Within r²SCAN+rVV10, SrBaNH (space group R-3m, no. 166) is found to have a pressure coefficient of the mean refractive index of 24.97 10⁻³ per GPa, a stress-optical constant C_max of 39.86 per TPa, a max. AOFM for longitudinal acoustic waves of 45.75 10⁻¹⁵ s³/kg and a Brillouin figure (n⁷p²/ρv)_max of 1164 10⁻⁹ m² s/kg.
Within r²SCAN+rVV10, MoCuCsSe4 (space group I-4, no. 82) is found to have a pressure coefficient of the mean refractive index of 108.51 10⁻³ per GPa, a stress-optical constant C_max of 132.06 per TPa, a max. AOFM for longitudinal acoustic waves of 740.2 10⁻¹⁵ s³/kg and a Brillouin figure (n⁷p²/ρv)_max of 5577.4 10⁻⁹ m² s/kg.
CdCs2I2Cl2 (space group I4/mmm, no. 139) was studied in r²SCAN+rVV10, where its pressure coefficient of the mean refractive index equals 33.98 10⁻³ per GPa, its stress-optical constant C_max equals 16.71 per TPa, its max. AOFM for longitudinal acoustic waves equals 50.9 10⁻¹⁵ s³/kg and its Brillouin figure (n⁷p²/ρv)_max equals 332.4 10⁻⁹ m² s/kg.
Within r²SCAN+rVV10, Ge2S5H2 (space group P-1, no. 2) is found to have a pressure coefficient of the mean refractive index of 128.52 10⁻³ per GPa, a stress-optical constant C_max of 60.76 per TPa, a max. AOFM for longitudinal acoustic waves of 247.2 10⁻¹⁵ s³/kg and a Brillouin figure (n⁷p²/ρv)_max of 2632 10⁻⁹ m² s/kg.
Within r²SCAN+rVV10, Tl4SrV2O8 (space group I41/a) is found to have a pressure coefficient of the mean refractive index of 37.73 10⁻³ per GPa, a stress-optical constant C_max of 27.24 per TPa, a max. AOFM for longitudinal acoustic waves of 131.6 10⁻¹⁵ s³/kg and a Brillouin figure (n⁷p²/ρv)_max of 1862.3 10⁻⁹ m² s/kg.
Within r²SCAN+rVV10, Tl2TiO3 (space group P-1) is found to have a pressure coefficient of the mean refractive index of 62.63 10⁻³ per GPa, a max. AOFM for longitudinal acoustic waves of 190.82 10⁻¹⁵ s³/kg and a Brillouin figure (n⁷p²/ρv)_max of 2201 10⁻⁹ m² s/kg.
Within r²SCAN, BaLiTeF (space group P4/nmm, no. 129) is found to have a pressure coefficient of the mean refractive index of 10.24 10⁻³ per GPa, a stress-optical constant C_max of 5.37 per TPa, a max. AOFM for longitudinal acoustic waves of 6.35 10⁻¹⁵ s³/kg and a Brillouin figure (n⁷p²/ρv)_max of 123.1 10⁻⁹ m² s/kg.
SrRbPSe2S2 (space group Pnma, no. 62) was studied in r²SCAN+rVV10, where its pressure coefficient of the mean refractive index equals 37.01 10⁻³ per GPa, its stress-optical constant C_max equals 25.4 per TPa, its max. AOFM for longitudinal acoustic waves equals 66 10⁻¹⁵ s³/kg and its Brillouin figure (n⁷p²/ρv)_max equals 1069.5 10⁻⁹ m² s/kg.
Within r²SCAN+rVV10, CsTl3Te2O6 (space group P21, no. 4) is found to have a pressure coefficient of the mean refractive index of 63.00 10⁻³ per GPa, a stress-optical constant C_max of 35.9 per TPa, a max. AOFM for longitudinal acoustic waves of 196.8 10⁻¹⁵ s³/kg and a Brillouin figure (n⁷p²/ρv)_max of 832.4 10⁻⁹ m² s/kg.
Be4Na7KI16 (space group Pm, no. 6) was studied in r²SCAN, where its pressure coefficient of the mean refractive index equals 49.76 10⁻³ per GPa, its stress-optical constant C_max equals 17.47 per TPa, its max. AOFM for longitudinal acoustic waves equals 72.27 10⁻¹⁵ s³/kg and its Brillouin figure (n⁷p²/ρv)_max equals 347.8 10⁻⁹ m² s/kg.
PbCa2I6 (space group P-31m, no. 162) was studied in r²SCAN+rVV10, where its pressure coefficient of the mean refractive index equals 29.49 10⁻³ per GPa, its stress-optical constant C_max equals 40.24 per TPa, its max. AOFM for longitudinal acoustic waves equals 48.54 10⁻¹⁵ s³/kg and its Brillouin figure (n⁷p²/ρv)_max equals 795 10⁻⁹ m² s/kg.
Within r²SCAN+rVV10, AgPO3 (space group P21/c) is found to have a pressure coefficient of the mean refractive index of 13.71 10⁻³ per GPa, a stress-optical constant C_max of 9.2 per TPa, a max. AOFM for longitudinal acoustic waves of 10.39 10⁻¹⁵ s³/kg and a Brillouin figure (n⁷p²/ρv)_max of 198 10⁻⁹ m² s/kg.
Within r²SCAN+rVV10, LiAs3O4Cl2 (space group P1, no. 1) is found to have a pressure coefficient of the mean refractive index of 32.69 10⁻³ per GPa, a stress-optical constant C_max of 24.33 per TPa, a max. AOFM for longitudinal acoustic waves of 61.3 10⁻¹⁵ s³/kg and a Brillouin figure (n⁷p²/ρv)_max of 1524.1 10⁻⁹ m² s/kg.
Within r²SCAN+rVV10, PbFCl-type CaHCl is found to have a pressure coefficient of the mean refractive index of 10.40 10⁻³ per GPa, a stress-optical constant C_max of 3.48 per TPa and a max. AOFM for longitudinal acoustic waves of 7.20 10⁻¹⁵ s³/kg.
Within r²SCAN+rVV10, ZnAg2I4 (space group I-4, no. 82) is found to have a pressure coefficient of the mean refractive index of 44.65 10⁻³ per GPa, a stress-optical constant C_max of 74.37 per TPa, a max. AOFM for longitudinal acoustic waves of 100.6 10⁻¹⁵ s³/kg and a Brillouin figure (n⁷p²/ρv)_max of 957.3 10⁻⁹ m² s/kg.
Within r²SCAN+rVV10, Rb2S3 (space group Cmc21, no. 36) is found to have a pressure coefficient of the mean refractive index of 50.26 10⁻³ per GPa, a stress-optical constant C_max of 28.4 per TPa, a max. AOFM for longitudinal acoustic waves of 72.15 10⁻¹⁵ s³/kg and a Brillouin figure (n⁷p²/ρv)_max of 1280.9 10⁻⁹ m² s/kg.